DFT results

Cu5Sb [C2/m] by SevenNet-0 (machine-learned potential) → formation energy 0.0 eV/atom
Ba$_4$Ni$_7$PtP$_{12}$ [#2] by WC (remark: doubtful: it includes the strain energy of another functional's geometry) → formation energy -0.8 eV/atom
Al2PSb [Cm] by HSE06 → theoretical widest gap near the Fermi level 1.357 eV, theoretical gap between filled and empty levels 1.357 eV
IrSnS4 [C2/m], sheet, 2 layers by HSE12 → theoretical band gap 0.0 eV